Simulation summary

Calculations on AuCaGa (#62) (applied [001]–[100] shear of +3.6%) with DFT (r2SCAN) yield a density of states N(E) averaged over approximately EF ± 0.4 eV of 0.453 states/eV per atom, an energy difference ΔE with respect to the unstrained lattice of 2.042 meV atom⁻¹ and a shear stress component of 0.822 GPa.
With r2SCAN+SOC, we obtain for La2Cu2O5 (Pbam) (-2.4% biaxial strain in the (001) plane) a density of states N(E) averaged over approximately EF ± 0.4 eV of 0.235 states/eV per atom.
With BEEF-vdW, we obtain for Ni3Pt7 (#12) (ISPIN = 1) a density of states N(E) averaged over approximately EF ± 0.4 eV of 1.768 states/eV per atom.
Calculations on TiNiSi-type GePtTi ((001) plane strained biaxially by -0.75%) with DFT (r2SCAN) (remark: doubtful: the average over energy may be far from the value at the Fermi level itself, and can even change the other way) yield a density of states N(E) averaged over approximately EF ± 0.4 eV of 0.395 states/eV per atom.
Calculations on O7Y5 (#12) ([010] axis strained by +4.5%, remaining dimensions unchanged) with DFT (r2SCAN) yield a density of states N(E) averaged over approximately EF ± 0.4 eV of 0.168 states/eV per atom, an energy difference ΔE with respect to the unstrained lattice of 23.07 meV atom⁻¹ and a uniaxial normal stress (compression negative) of 11.45 GPa.
With TM, we obtain for Ba3Mn2FeO9 (P3m1) a density of states N(E) averaged over approximately EF ± 0.4 eV of 0.369 states/eV per atom, a spin polarization P close to the Fermi level of 36.17 % and a maximum local spin moment of 3.203 μB.
With MVS, we obtain for NbSe2 (#194) ([1-100] axis strained uniaxially by -3%) a density of states N(E) averaged over approximately EF ± 0.4 eV of 0.579 states/eV per atom.
With DFT (r2SCAN), we obtain for Nb10Ta (#12) ((001) plane strained biaxially by +1%) a density of states N(E) averaged over approximately EF ± 0.4 eV of 1.359 states/eV per atom, an energy difference ΔE with respect to the unstrained lattice of 1.271 meV atom⁻¹ and an average of the two in-plane principal stresses (tension taken as positive) of 1.342 GPa.